compound & method & remark & result \\
\hline
tetragonal ZrO$_{2}$ (001)/tetragonal Cu$_{2}$HgSiTe$_{4}$ (110) heterointerface & r²SCAN+rVV10 with HSE06 band edges & - & barrier height for holes going from ZrO$_{2}$ to Cu$_{2}$HgSiTe$_{4}$ -3.57 eV; barrier height for electrons going from Cu$_{2}$HgSiTe$_{4}$ to ZrO$_{2}$ 1.43 eV \\
Sb (0001)/monolayer MoSi$_{2}$N$_{4}$ junction & r²SCAN+rVV10 with HSE06 band edges & this method failed a lab check: a barrier's change between two contacts, against spectra & Schottky barrier height for electrons 0.595 eV; Schottky barrier height for holes 1.78 eV \\